DFT results

We ran DFT (r2SCAN) on Ba2TiRuO6 (P4/mmm) and found that its electronic density of states near the Fermi level (within about 0.2 eV) is 0.144 states/eV per atom and its spin polarization around the Fermi energy is -83.59 %.